DFT results

formula  case  method  remark  X-ray absorption cross-section σ at O K-edge peak 1 of 2 [Mb]  O K-edge XAS intensity at the top of peak 2 of 2 (as a cross section) [Mb]
amorphous InGaZnO4 with a low mass density of 5.53 g cm⁻³  O atom (neighbours Zn at 1.95 Å (which has 3 O), Zn at 1.95 Å (4 O), In at 2.08 Å (5 O); 3.38 Å from the defect) at an O vacancy (charge 0; the missing O was bonded to 1 In, 1 Ga and 2 Zn; nearest metals In at 1.9 Å, Zn at 2.0 Å, Zn at 2.2 Å, Ga at 2.3 Å and Zn at 3.6 Å), 1 eV line broadening, absolute energy scale set by the measured peak of ZnO  r2SCAN with half a core hole  not checked against measurements; a learned potential made the glass  1.09  0.43